cubic Ca2CdSi (Fm-3m, cubic); r2SCAN; ΔH_f: -0.40 eV atom⁻¹
monoclinic Sc5GaN6 (P2/m, monoclinic); HSE06; atomic volume: 11.0 Å³ per atom